gaseous AlMe2(SiH3), name: dimethyl(silyl)aluminium by G0W0@ωB97X-D3(BJ)//ωB97X-D3(BJ) → binding energy of the occupied level numbered 1 from the HOMO, degenerate sets counted once 9.5 eV
amorphous ternary oxide containing indium and gallium in a mole ratio of 1 to 2, O atom (bonded to 2 In and 1 Ga; 2.75 Å from the defect) at an O vacancy holding one H (charge +1; as H on metal; the missing O was bonded to 2 In and 1 Ga; nearest metals Ga at 1.7 Å, In at 2.1 Å, In at 2.3 Å, Ga at 3.4 Å and Ga at 3.5 Å) by r2SCAN meta-GGA (remark: such values missed their lab check; a learned potential made the glass) → ¹⁷O QCC (C_Q) 5.94 MHz, quadrupole asymmetry parameter η 0.42